r²SCAN+D3(BJ) predicts that In5SbTe9 (space group P31m) (remark: doubtful) has a Sb2Te3–In2Te3 mixing energy (P-3m1 endmembers as reference) of -17.79 meV atom⁻¹.